Calculated properties

Calculations on monoclinic CoFe2Cu2 intermetallic [P2/m, #10] with PET-OMat-S (machine-learned potential) (remark: doubtful: the cell and its end members may not have kept one structure) yield an energy of mixing from CoCu4 and CoFe4 in the R-3m structure of 45.69 meV/atom.